| compound | system | theory | remark | F binding energy, interstitial reference 7.3 Å into the 4H-SiC (positive = bound), p-type limit with EF at the 4H-SiC VBM [eV] | E_bind(F) w.r.t. F_i 7.3 Å into 4H-SiC, positive if bound, EF = E_midgap of 4H-SiC [eV] | F binding energy, interstitial reference 7.3 Å into the 4H-SiC (positive = bound), n-type limit with EF at the 4H-SiC CBM [eV] |
|---|---|---|---|---|---|---|
| C dangling bond (backed by three Si, a C adatom over a second-layer C) with added F near the interface of nitrided SiO2 on the polar faces of 4H-SiC | 0.4 Å into the amorphous SiO2 from interface 1, the Si face, (0001), of 4H-SiC against nitrided SiO2 | r2SCAN | one site in one model; the site was built around H, so may be tight; a lower structure may be missing; not checked against measurements | 2.96 | 4.21 | 3.67 |